DFT results

wurtz-stannite Cu₂CdSiS₄, substitutional Nb on the Cd site, site fraction 1/4 by BEEF-vdW → total spin magnetic moment of the cell 0.997 μB, highest spin moment of any atom 0.709 μB